First-principles data

orthorhombic HgS3Se2Zn4 (Imm2, No. 44), +1.2% isotropic strain within the (100) plane by PET-OMat-S (machine-learned potential) -> volume 23.2 Å3/atom
rhombohedral Hf6NO (R-3, No. 148) by r2SCAN -> min. optical phonon freq. at Γ (imag. as negative) 92.49 1/cm
Hf4MoWPb2 (P4/mmm) by r2SCAN -> density of states within about 0.2 eV of the Fermi energy 0.442 states/eV per atom
rhombohedral barium strontium tin chloride BaSrSn2Cl12 (R-3m, No. 166) by PBEsol0 -> calculated band-gap energy 4.39 eV
tetragonal CuNpOSb (P4/nmm, No. 129) by WC -> density of states within about 0.2 eV of the Fermi energy 1.527 states/eV per atom, spin polarization P close to the Fermi level 86.93 %, maximum site-projected spin moment 3.186 Bohr magnetons
rhombohedral nickel selenide Ni2Se3 (R-3, No. 148) by LDA -> density of states within about 0.2 eV of the Fermi energy 0.601 states/eV per atom
tetragonal GeNdPt2Si (I4mm, No. 107), shear strain of +2.4% between the [001] and [100] directions by PET-OMat-S (machine-learned potential) -> strain energy 2.126 meV atom⁻¹, shear stress σs 1.499 GPa
rhombohedral ruthenium gallium fluoride RuGaF6 (R-3, No. 148) by HSE06 -> enthalpy of formation -2.31 eV atom⁻¹